compound	symmetry	case	method	⟨d(O–C)⟩ over 2 neighbours for the defect's O with the shorter nearest C separation (96-site supercell, one k-point) [Å]	mean distance from O to 3 C neighbours for the defect's O with the longer distance to its nearest C, 96-site cell, one k-point [Å]
C	Fd-3m	O on C's site next to O on C's site, charge +1, Cs symmetry	PBEsol at r2SCAN's lattice	1.415	1.522